{"formula": "monoclinic hafnia", "sg": "P2_1/c, no. 14", "case": "Ag at an interstitial site (Ag_i), charge +2, spin 1/2, about Ci symmetry, nucleus: O with 1 Ag at 2.07 Å and 3 Hf at 2.17 to 2.20 Å, 2.07 Å from the atom with the most spin, mean of 2 alike", "xc": "HSE", "¹⁷O principal hyperfine coupling constant (smallest in magnitude) [MHz]": -13.6, "oxygen-17 hyperfine interaction tensor eigenvalue with the middle absolute value [MHz]": -13.8, "largest-magnitude principal value of the ¹⁷O hyperfine tensor [MHz]": -90.2, "A_iso^core(¹⁷O) [MHz]": 21.5}